amorphous Zn0.7Hf0.3O1.3 on 4H-SiC / r2SCAN with hybrid band edges (remark: a learned potential made the glass; this method failed a lab check: barrier for electrons) / conduction-edge offset (Zn₀.₇Hf₀.₃O₁.₃ minus 4H-SiC) -0.651 eV
P4/nmm ZrSiS(001) deposited on C2/c Rb₂PaF₇(201̄) / r2SCAN+rVV10 with HSE06 band edges (remark: this method failed a lab check: a barrier's change between two metals on one substrate) / n-type Schottky barrier 0.43 eV / p-type Schottky barrier 5.50 eV
P6₃/mmc Ti₂AlC(0001) deposited on Cm B₄C(010) / r2SCAN+rVV10 with HSE06 band edges (remark: this method failed a lab check: a barrier's change between two metals on one substrate) / n-type Schottky barrier 2.33 eV / p-type Schottky barrier 1.45 eV
ErSi on ZnTe(110) / r2SCAN with HSE06 band edges (remark: this method failed a lab check: a barrier's change between two contacts on one III–V crystal; this method failed a lab check: a barrier's change between two nitrides or other such compounds on Si or Ge; 4f levels left out) / n-type Schottky barrier 0.83 eV / p-type Schottky barrier 1.12 eV